{"formula": "TaNbAsP", "sg": "Imm2", "xc": "DFT-LDA", "density of electronic states g(E) within roughly 0.2 eV on either side of the Fermi level [states/eV per atom]": 0.142}
{"formula": "PtPdAuIn(110) surface", "sg": "#25", "case": "7.1 Å film", "xc": "DFT (PBE)", "density of electronic states g(E) within roughly 0.2 eV on either side of the Fermi level [states/eV per atom]": 0.345}